Calculated properties

PBEsol + non-self-consistent spin-orbit coupling gives a free-standing 1.13 nm thick (111) film of platinum (Fm3̄m, no. 225) (slab of 5 atomic layers, ordered F adlayer (7.5 atoms/nm²) on the top surface, 300 K, transport along [101̄]) (remark: not checked against measurements) a ballistic conductance per width of 18.3 G₀/nm, a ballistic conductance per cross-sectional area of 1.25 ×10¹⁵ S/m², a ratio to the bulk's ballistic conductance per area of 0.711, a ratio to the bulk's conductivity (at the same constant relaxation time) of 0.488 and a ratio to the clean film's ballistic conductance (along the same crystal direction) of 0.800.
DD-PBE0 on HSE06 geometries gives a complex of substitutional Ca on the Ga site and substitutional Sc on the Ga site in gallium mononitride (charge 0, spin 1/2, about C1 symmetry, nucleus: N with 4 Ga at 1.92 to 1.96 Å, 2.88 Å from the atom with the most spin) an isotropic ¹⁴N hyperfine coupling a of 3.43 MHz, an axial ¹⁴N hyperfine coupling b (A∥ = a + 2b) of 3.66 MHz, a quadrupole coupling eQVzz/h of ¹⁴N of 0.26 MHz and a net spin on the atom (in its Voronoi cell) of 0.065 electrons.
r2SCAN+rVV10 gives a surface Ge atom (bonded to H and 3 Ge; 0.7 Å below the adsorbate-free surface's top heavy atom) beside intact adsorbed SiH3(NiPr2) on bare (100)-oriented germanium surface with asymmetric dimers in a primitive (2×2) pattern (θ = 0.78 nm⁻²) a bond length Ge-H of 1.78 Å, a shortest bond length Ge-Ge of 2.46 Å and a longest bond length Ge-Ge of 2.56 Å.
LAK on r2SCAN geometries predicts that an O atom (bonded to 3 In; 2.56 Å from the defect) at an O vacancy (charge +2; the missing O was bonded to 4 In; nearest metals In at 2.2 Å, In at 2.4 Å, In at 2.7 Å, In at 2.7 Å and In at 3.3 Å) in amorphous In-Ga mixed oxide with a molar In-to-Ga ratio of 3:1 (remark: such values missed their lab check; a learned potential made the glass; includes a lasting rearrangement of the glass) has a quadrupole coupling C_Q of ¹⁷O of 4.71 MHz.
rev-vdW-DF2 gives CH₃OH at Al-terminated ZrAl₃(110) (D0₂₃ phase) a shortest bond from adsorbate O to surface Al of 2.03 Å, a C-H bond length within the adsorbate of 1.10 Å, a C-O bond length within the adsorbate of 1.46 Å and a O-H bond length within the adsorbate of 0.99 Å.
TASK on r2SCAN geometries gives tungsten-doped Zn₂SnO₄ (P₄₁₂₂) with W substituting on 3.12% of Zn sites (7.7×10²⁰ cm⁻³) (neutral impurity under periodic boundary conditions, site surrounded by 6 O, site-symmetry group 2, cell held at the undoped r2SCAN lattice, without spin-orbit coupling) (remark: the same calculation in HSE06 missed its lab check) an optical effective mass along c (undoped host with as many electrons in rigid bands) of 0.421 m_e and an optical effective mass perpendicular to c (undoped host with as many electrons in rigid bands) of 0.414 m_e.
r2SCAN with HSE06 band edges gives substitutional Ta on the Ba site in rhombohedral barium titanium oxide (R3m, no. 160) (atoms exchanged with reservoirs of the pure elements) (remark: not checked against measurements) a formation energy with Fermi level in mid gap of 0.82 eV and a most stable charge with Fermi level in mid gap of 3 e.
HSE06-D3(BJ)//r2SCAN+rVV10 gives the reaction Ca* + 2 F* + 2 Ga(NMe2)3(g) → Ca vacancy + Ca(NMe2)2(g) + 2 GaF(NMe2)2(g) at a top Ca atom (originally bonded to 7 F) on (111) facet of CaF₂ (1.52 nm² supercell) (remark: r2SCAN+rVV10 missed its lab check on which materials etch) an overall reaction energy per atom removed of 8.33 eV.
HSE06 hybrid DFT predicts that a complex of substitutional Zr on the Si site and Na in an interstitial position in alpha-quartz silicon(IV) oxide (P3₂21, no. 154) (charge 0, spin 1/2, about C1 symmetry, nucleus: O with 1 Si at 1.58 Å and 1 Zr at 1.98 Å, 1.98 Å from the atom with the most spin) (remark: this charge is never the stable one) has a principal ¹⁷O hyperfine value (smallest in size) of -1.56 MHz, a principal ¹⁷O hyperfine value (middle in size) of 6.11 MHz, a principal ¹⁷O hyperfine value (largest in size) of 7.68 MHz and a core-polarization part of the isotropic ¹⁷O hyperfine coupling of 1.29 MHz.
HSE06+rVV10 on r2SCAN+rVV10 geometries gives one Re atom on free-standing monolayer 1H-MoSe2 with two Se vacancies, one in each face and as close as they can be (where it lands, in a periodic sheet of 79 atoms) a highest filled level relative to the vacuum (on the atom's side) of -5.12 eV and a lowest empty level relative to the vacuum (on the atom's side) of -4.48 eV.
RPBE + harmonic transition-state theory on rescaled rev-vdW-DF2 geometries and vibrations gives boron ingress at the (110) face of tungsten (1.8 B atoms/nm², from the lowest-energy site within 2.15 Å below the surface to the lowest-energy site at a depth of 2.15–4.3 Å) (remark: not checked against measurements) a log10 of the rate constant in s⁻¹ (200 °C) of -14.2, a log10 of the rate constant in s⁻¹ (300 °C) of -9.4 and a log10 of the rate constant in s⁻¹ (400 °C) of -6.0.
r2SCAN meta-GGA predicts that N on As's site at the B core of the 30° Shockley partial in BAs (F-43m) (Burgers vector 1/6⟨112⟩, line along ⟨110⟩, glide plane (111), core structure: glide set, with its core atoms paired along the line, one defect per 13.5 Å of line) has a distance from N to its nearest atom (in the bulk, charge 0) of 1.72 Å, a Löwdin charge of N (in the bulk, charge 0) of -0.29 e and a relaxation volume (in the bulk, charge 0) of -18.4 Å³.